DFT results

Ba₂MgS₃ [Pnma], hole transport / HSE06 + SOC / Seebeck coefficient α for a doping density of 1e+18/cm³ at 600 K 650 μV/K / Seebeck coefficient α for a doping density of 1e+19/cm³ at 600 K 452 μV/K / Seebeck coefficient α for a doping density of 1e+20/cm³ at 600 K 262 μV/K / Seebeck coefficient α for a doping density of 1e+21/cm³ at 600 K 106 μV/K